According to HSE06, monoclinic AlGa11 in Cm has a density of electronic states g(E) within roughly 0.4 eV on either side of the Fermi level of 0.191 states/eV per atom.
At the LDA level, TaVPt2 in P4/mmm shows a density of electronic states g(E) within roughly 0.4 eV on either side of the Fermi level of 0.771 states/eV per atom.
According to WC, tetragonal CrMo2Pt8W in I4/mmm has a density of electronic states g(E) within roughly 0.4 eV on either side of the Fermi level of 0.770 states/eV per atom, a DOS spin polarization near E_F of 3.44 % and a maximum local spin moment of 1.202 μ_B.
According to r2SCAN, Pt2Si in I4/mmm has a density of electronic states g(E) within roughly 0.4 eV on either side of the Fermi level of 0.252 states/eV per atom.
According to AM05, L12 CrNi3 has a density of electronic states g(E) within roughly 0.4 eV on either side of the Fermi level of 1.275 states/eV per atom, a DOS spin polarization near E_F of 66.51 % and a maximum local spin moment of 2.088 μ_B.
At the HSE06 level, orthorhombic ordered Mg0.5Zn1.5YSi2 in Fmmm shows a density of electronic states g(E) within roughly 0.4 eV on either side of the Fermi level of 0.239 states/eV per atom and a largest normal-mode wavenumber at the simulation cell's Brillouin-zone center of 487.7 cm^-1.
At the rev-vdW-DF2 level, tetragonal InSc8 in I4/mmm shows a density of electronic states g(E) within roughly 0.4 eV on either side of the Fermi level of 1.704 states/eV per atom.
According to r2SCAN, Pd6In3HfGa2 in Cmmm has a density of electronic states g(E) within roughly 0.4 eV on either side of the Fermi level of 0.315 states/eV per atom, a largest normal-mode wavenumber at the simulation cell's Brillouin-zone center of 191.0 cm^-1 and a mixing energy relative to Pd2InHf and Pd2InGa in the P4/mmm structure of -21.52 meV atom⁻¹.